When ScIr2Zn in Fm-3m is calculated with PBEsol with the coupling to phonons, the Sommerfeld coefficient γ is 6.37 mJ/(mol K²).
We ran PBEsol with the coupling to phonons on BaSr2Ca in P4/mmm and found that its Sommerfeld coefficient γ is 10.63 mJ/(mol K²).
When Rh2PbBi in P-6m2 is calculated with PBEsol with the coupling to phonons, the Sommerfeld coefficient γ is 6.22 mJ/(mol K²).
We ran PBEsol with the coupling to phonons on Ac2BiPo in P4/mmm and found that its Sommerfeld coefficient γ is 5.07 mJ/(mol K²).
When Zr2NbH2 in I4/mmm is calculated with PBEsol with the coupling to phonons, the Sommerfeld coefficient γ is 16.54 mJ/(mol K²).
We ran PBEsol with the coupling to phonons on Rb2Au3Te3 in P-62m and found that its Sommerfeld coefficient γ is 4.22 mJ/(mol K²).
We ran PBEsol with the coupling to phonons on Ba3SrSn3Si in Amm2 and found that its Sommerfeld coefficient γ is 8.74 mJ/(mol K²).
When YRhH3 in Pm-3m is calculated with PBEsol with the coupling to phonons, the Sommerfeld coefficient γ is 5.70 mJ/(mol K²).
We ran PBEsol with the coupling to phonons on BaPdSb in P-6m2 and found that its Sommerfeld coefficient γ is 6.42 mJ/(mol K²).
We ran PBEsol with the coupling to phonons on SrSn5 in Immm and found that its Sommerfeld coefficient γ is 11.03 mJ/(mol K²).
When SrMg in Pm-3m is calculated with PBEsol with the coupling to phonons, the Sommerfeld coefficient γ is 5.88 mJ/(mol K²).
We ran PBEsol with the coupling to phonons on Rh3InPbSe2 in R-3m and found that its Sommerfeld coefficient γ is 5.98 mJ/(mol K²).